Computed values

crystal & space group & theory & shear modulus [GPa] & Young's modulus [GPa] \\
\hline
MgCd2Se3 & Imm2 & r2SCAN+rVV10 & 15 & 42 \\